Computed values

Calculations on an O atom (neighbours Ga at 1.96 Å (which has 5 O), Ga at 2.07 Å (5 O), In at 2.21 Å (5 O), In at 2.22 Å (6 O); 3.74 Å from the defect) at interstitial H (charge -1; as H on metal; nearest metals Ga at 1.7 Å, Zn at 1.8 Å, Ga at 2.9 Å, Zn at 2.9 Å and Ga at 3.2 Å) in amorphous-phase InGaZnO4 with DFT-r2SCAN (remark: such values missed their lab check; a learned potential made the glass; usually not the lowest form at this charge) yield an oxygen-17 quadrupolar coupling C_Q of 1.85 MHz and an electric-field-gradient (EFG) asymmetry η of 0.57.